DFT results

crystal; symmetry; functional; formation energy [eV/atom]
NaCu3TiS4; P-43m; DFT (r2SCAN); -0.94